## orthorhombic OsFe3B8 [Amm2, #38]
SevenNet-l3i5 (machine-learned potential) results
bulk elastic modulus: 244 GPa

## tetragonal CaNi2Ge2 [I4/mmm, #139]
DFT-LDA results
volume: 15.7 Å3/atom